Calculated properties

Q: What does r²SCAN+U give for SrCr2PaO8 [I-4m2]?
A: The O 2p orbital occupancy per atom is 4.8 and the normalized first moment of the occupied O 2p projected density of states about the VBM is -3.88 eV.

Task: estimate the r²SCAN+rVV10 result for trigonal AgBiBr₆Pb [P3̄1c].
Answer: Ag 4d orbital occupancy per atom 9.9, normalized first moment of the occupied Ag 4d projected density of states about the VBM -2.04 eV, Pb 6s orbital occupancy per atom 2.0, normalized first moment of the occupied Pb 6s projected density of states about the VBM -7.02 eV, Pb 6p orbital occupancy per atom 1.3 and Bi 6s orbital occupancy per atom 2.0

Q: What does r2SCAN give for monoclinic O₁₂SnV₄ [C2]?
A: The Sn 5s orbital occupancy per atom is 0.5, the normalized first moment of the occupied Sn 5s projected density of states about the VBM is -6.46 eV, the Sn 5p orbital occupancy per atom is 0.8, the normalized first moment of the occupied Sn 5p projected density of states about the VBM is -4.16 eV, the V 3d orbital occupancy per atom is 2.9 and the normalized first moment of the occupied V 3d projected density of states about the VBM is -3.11 eV.

Q: What does r²SCAN+rVV10 give for Tl3Bi3PaSe8 [R-3m]?
A: The Pa 6d orbital occupancy per atom is 2.4, the Pa 5f orbital occupancy per atom is 1.8, the normalized first moment of the occupied Pa 5f projected density of states about the VBM is -1.00 eV, the Se 4p orbital occupancy per atom is 4.5 and the normalized first moment of the occupied Se 4p projected density of states about the VBM is -3.15 eV.

Q: What does r2SCAN give for trigonal BaGa₂MgPt₂ [P3̄m1]?
A: The Ba 5p orbital occupancy per atom is 6.0, the mean energy of the filled barium 5p states measured from the Fermi level is -13.69 eV, the Pt 5d orbital occupancy per atom is 9.2, the mean energy of the filled platinum 5d states measured from the Fermi level is -3.37 eV, the Ga 4s orbital occupancy per atom is 1.5 and the mean energy of the filled gallium 4s states measured from the Fermi level is -6.53 eV.

Task: estimate the r2SCAN result for cubic CDyRh₃ [Pm3̄m].
Answer: Dy 5d orbital occupancy per atom 2.0, mean energy of the filled dysprosium 5d states measured from the Fermi level -3.35 eV, Rh 4d orbital occupancy per atom 8.1, mean energy of the filled rhodium 4d states measured from the Fermi level -3.00 eV, C 2p orbital occupancy per atom 3.1 and mean energy of the filled carbon 2p states measured from the Fermi level -6.00 eV

Task: estimate the r2SCAN result for tetragonal AgCRhY₂ [P4/mmm].
Answer: C 2p orbital occupancy per atom 3.3 and mean energy of the filled carbon 2p states measured from the Fermi level -3.67 eV

Task: estimate the r2SCAN result for Y2BiTeO8 [Cmmm].
Answer: Y 4d orbital occupancy per atom 1.1, mean energy of the filled yttrium 4d states measured from the Fermi level -3.50 eV, Bi 6s orbital occupancy per atom 1.5, mean energy of the filled bismuth 6s states measured from the Fermi level -8.84 eV, Bi 6p orbital occupancy per atom 1.2 and mean energy of the filled bismuth 6p states measured from the Fermi level -4.57 eV

Task: estimate the r2SCAN result for tetragonal AuGaNi₂ [P4/mmm].
Answer: Ni 3d orbital occupancy per atom 8.9, mean energy of the filled nickel 3d states measured from the Fermi level -1.40 eV, Au 5d orbital occupancy per atom 9.6, mean energy of the filled gold 5d states measured from the Fermi level -5.38 eV, Ga 4s orbital occupancy per atom 1.4 and mean energy of the filled gallium 4s states measured from the Fermi level -7.00 eV

Q: What does r2SCAN give for orthorhombic AlBa₃Ge₂In [Imm2]?
A: The Ba 5p orbital occupancy per atom is 6.0, the mean energy of the filled barium 5p states measured from the Fermi level is -14.02 eV, the In 5s orbital occupancy per atom is 1.2, the mean energy of the filled indium 5s states measured from the Fermi level is -5.75 eV, the In 5p orbital occupancy per atom is 2.5 and the mean energy of the filled indium 5p states measured from the Fermi level is -2.38 eV.

Task: estimate the r2SCAN result for monoclinic ordered BaPd₃Sn₀.₅Ge₀.₅ [C2/m].
Answer: Sn 5p orbital occupancy per atom 3.0, mean energy of the filled tin 5p states measured from the Fermi level -2.86 eV, Ge 4s orbital occupancy per atom 1.4, mean energy of the filled germanium 4s states measured from the Fermi level -9.24 eV, Ge 4p orbital occupancy per atom 3.0 and mean energy of the filled germanium 4p states measured from the Fermi level -3.21 eV

Q: What does r2SCAN give for monoclinic Co₄FeGa [C2/m]?
A: The Fe 3d orbital occupancy per atom is 6.7, the mean energy of the filled iron 3d states measured from the Fermi level is -3.32 eV, the Co 3d orbital occupancy per atom is 7.8, the mean energy of the filled cobalt 3d states measured from the Fermi level is -2.92 eV, the Ga 4s orbital occupancy per atom is 1.2 and the mean energy of the filled gallium 4s states measured from the Fermi level is -7.83 eV.

Q: What does r2SCAN give for monoclinic Ag₄Au₃Sn₂ [C2/m]?
A: The Ag 4d orbital occupancy per atom is 9.9, the mean energy of the filled silver 4d states measured from the Fermi level is -4.77 eV, the Au 5d orbital occupancy per atom is 9.7, the mean energy of the filled gold 5d states measured from the Fermi level is -4.61 eV, the Sn 5s orbital occupancy per atom is 1.7 and the mean energy of the filled tin 5s states measured from the Fermi level is -7.18 eV.

Q: What does r2SCAN give for Y2Ni3RhAs4 [P-4m2]?
A: The As 4s orbital occupancy per atom is 1.6, the mean energy of the filled arsenic 4s states measured from the Fermi level is -12.16 eV, the As 4p orbital occupancy per atom is 3.7 and the mean energy of the filled arsenic 4p states measured from the Fermi level is -4.65 eV.

Q: What does r2SCAN give for PrPt4In [F-43m]?
A: The Pr 5d orbital occupancy per atom is 2.3, the mean energy of the filled praseodymium 5d states measured from the Fermi level is -3.57 eV, the Pt 5d orbital occupancy per atom is 9.0, the mean energy of the filled platinum 5d states measured from the Fermi level is -3.43 eV, the In 5s orbital occupancy per atom is 1.3 and the mean energy of the filled indium 5s states measured from the Fermi level is -5.49 eV.

Task: estimate the r2SCAN result for Sc5Sb2Te2 [Cmce].
Answer: Te 5s orbital occupancy per atom 1.7, mean energy of the filled tellurium 5s states measured from the Fermi level -12.73 eV, Te 5p orbital occupancy per atom 4.6 and mean energy of the filled tellurium 5p states measured from the Fermi level -4.42 eV

Task: estimate the r2SCAN result for BaRhIn3 [Cmmm].
Answer: Ba 5p orbital occupancy per atom 5.9, mean energy of the filled barium 5p states measured from the Fermi level -13.81 eV, Rh 4d orbital occupancy per atom 8.5, mean energy of the filled rhodium 4d states measured from the Fermi level -2.12 eV, In 5s orbital occupancy per atom 1.2 and mean energy of the filled indium 5s states measured from the Fermi level -5.40 eV

Q: What does r²SCAN+rVV10 give for Rb2KUS4 [P2/m]?
A: The Rb 4p orbital occupancy per atom is 6.0, the normalized first moment of the occupied Rb 4p projected density of states about the VBM is -10.65 eV, the K 3p orbital occupancy per atom is 6.0, the normalized first moment of the occupied K 3p projected density of states about the VBM is -12.57 eV, the U 6d orbital occupancy per atom is 2.6 and the U 5f orbital occupancy per atom is 2.8.

Q: What does r²SCAN+rVV10 give for monoclinic CeCs₂La₂Se₆ [C2/m]?
A: The Cs 5p orbital occupancy per atom is 6.0, the normalized first moment of the occupied Cs 5p projected density of states about the VBM is -7.70 eV, the La 5d orbital occupancy per atom is 1.7, the La 4f orbital occupancy per atom is 0.2, the normalized first moment of the occupied La 4f projected density of states about the VBM is -0.57 eV and the Ce 5d orbital occupancy per atom is 2.1.

Q: What does r2SCAN give for cubic MgNTi₃ [Pm3̄m]?
A: The Ti 3d orbital occupancy per atom is 2.9, the mean energy of the filled titanium 3d states measured from the Fermi level is -1.71 eV, the N 2p orbital occupancy per atom is 4.2 and the mean energy of the filled nitrogen 2p states measured from the Fermi level is -5.37 eV.

Task: estimate the r2SCAN result for orthorhombic ordered YAs₀.₂P₀.₈ [Immm].
Answer: Y 4d orbital occupancy per atom 1.9, As 4s orbital occupancy per atom 1.5, mean energy of the filled arsenic 4s states measured from the Fermi level -10.27 eV, As 4p orbital occupancy per atom 4.0, mean energy of the filled arsenic 4p states measured from the Fermi level -2.13 eV and P 3p orbital occupancy per atom 4.0

Q: What does r2SCAN give for monoclinic Li₂O₆PaTa [P2₁/c]?
A: The Pa 6d orbital occupancy per atom is 1.6, the normalized first moment of the occupied Pa 6d projected density of states about the VBM is -3.07 eV, the Pa 5f orbital occupancy per atom is 1.5, the normalized first moment of the occupied Pa 5f projected density of states about the VBM is -1.67 eV, the Ta 5d orbital occupancy per atom is 2.3 and the normalized first moment of the occupied Ta 5d projected density of states about the VBM is -3.44 eV.

Q: What does r2SCAN give for tetragonal Ag₂InMg [P4/mmm]?
A: The Ag 4d orbital occupancy per atom is 9.8, the mean energy of the filled silver 4d states measured from the Fermi level is -5.46 eV, the In 5s orbital occupancy per atom is 1.4, the mean energy of the filled indium 5s states measured from the Fermi level is -5.61 eV, the In 5p orbital occupancy per atom is 2.6 and the mean energy of the filled indium 5p states measured from the Fermi level is -3.32 eV.

Q: What does r²SCAN+rVV10 give for triclinic Sm(IO₃)₃·2H₂O [P1̄]?
A: The O 2p orbital occupancy per atom is 4.9 and the normalized first moment of the occupied O 2p projected density of states about the VBM is -2.32 eV.

Task: estimate the r²SCAN+rVV10 result for orthorhombic AlBaZn [Cmcm].
Answer: Ba 5p orbital occupancy per atom 6.0, mean energy of the filled barium 5p states measured from the Fermi level -14.11 eV, Zn 3d orbital occupancy per atom 10, mean energy of the filled zinc 3d states measured from the Fermi level -7.42 eV, Al 3p orbital occupancy per atom 2.9 and mean energy of the filled aluminum 3p states measured from the Fermi level -2.84 eV

Task: estimate the r2SCAN result for tetragonal Fe₂LaP₂ [I4/mmm].
Answer: La 5d orbital occupancy per atom 2.2, La 4f orbital occupancy per atom 0.2, mean energy of the filled lanthanum 4f states measured from the Fermi level -2.13 eV, Fe 3d orbital occupancy per atom 6.8, mean energy of the filled iron 3d states measured from the Fermi level -2.87 eV and P 3p orbital occupancy per atom 3.8

Q: What does r2SCAN give for Gd4Ni6Al23 [C2/m]?
A: The Gd 5d orbital occupancy per atom is 2.6, the mean energy of the filled gadolinium 5d states measured from the Fermi level is -2.53 eV, the Gd 4f orbital occupancy per atom is 7.0, the mean energy of the filled gadolinium 4f states measured from the Fermi level is -5.10 eV, the Ni 3d orbital occupancy per atom is 8.9 and the mean energy of the filled nickel 3d states measured from the Fermi level is -2.76 eV.

Task: estimate the r2SCAN result for orthorhombic AlAuTb [Pnma].
Answer: Tb 5d orbital occupancy per atom 2.2, mean energy of the filled terbium 5d states measured from the Fermi level -2.48 eV, Au 5d orbital occupancy per atom 9.5, mean energy of the filled gold 5d states measured from the Fermi level -5.42 eV, Al 3p orbital occupancy per atom 2.5 and mean energy of the filled aluminum 3p states measured from the Fermi level -2.66 eV

Task: estimate the r2SCAN result for orthorhombic Pd₄Si₄Y₃ [Immm].
Answer: Y 4d orbital occupancy per atom 2.1, mean energy of the filled yttrium 4d states measured from the Fermi level -2.70 eV, Pd 4d orbital occupancy per atom 9.2, mean energy of the filled palladium 4d states measured from the Fermi level -3.76 eV, Si 3p orbital occupancy per atom 3.0 and mean energy of the filled silicon 3p states measured from the Fermi level -3.07 eV

Q: What does r²SCAN+U+rVV10 give for triclinic BF₆InV [P1]?
A: The In 5s orbital occupancy per atom is 1.8, the normalized first moment of the occupied In 5s projected density of states about the VBM is -2.28 eV, the In 5p orbital occupancy per atom is 0.5, the normalized first moment of the occupied In 5p projected density of states about the VBM is -4.09 eV, the V 3d orbital occupancy per atom is 3.4 and the normalized first moment of the occupied V 3d projected density of states about the VBM is -0.78 eV.

Q: What does r2SCAN give for tetragonal CuIrSn₄ [I4₁/amd]?
A: The Sn 5p orbital occupancy per atom is 2.6 and the mean energy of the filled tin 5p states measured from the Fermi level is -3.93 eV.

Q: What does r²SCAN+rVV10 give for monoclinic C₁₀H₁₂BrNO₃S [P2₁]?
A: The C 2p orbital occupancy per atom is 2.9, the normalized first moment of the occupied C 2p projected density of states about the VBM is -4.96 eV, the H 1s orbital occupancy per atom is 0.7, the normalized first moment of the occupied H 1s projected density of states about the VBM is -5.40 eV, the O 2p orbital occupancy per atom is 4.7 and the normalized first moment of the occupied O 2p projected density of states about the VBM is -3.48 eV.